| compound | symmetry | system | functional | result |
|---|---|---|---|---|
| SnSi3 | Pmmn | on the lattice of GeSi3 | TASK | calculated smallest valence-to-conduction band gap at the same k-point 0.558 eV |
| NbW4Mo | C2/m | uniaxial [010] strain of +3%, laterally clamped | WC | DOS within ~0.2 eV of EF 0.410 states/eV per atom; strain energy 19.73 meV/atom; σ (uniaxial, tension positive) 12.83 GPa |
| CsInS2 | C2/c | - | r2SCAN | ρ_calc 3.661 g cm⁻³; mean nearest-neighbour distance 2.771 Å; b-axis lattice constant 11.91 Å; cell length c 6.479 Å; β (conventional cell) 117.6 degrees; average In-site bond length (4 nearest neighbors) 2.484 Å |
| In3TaS4 | I-43m | - | r2SCAN | ρ_calc 4.866 g cm⁻³; mean nearest-neighbour distance 2.591 Å; unit-cell edge length a 7.641 Å; average In-site bond length (4 nearest neighbors) 3.120 Å |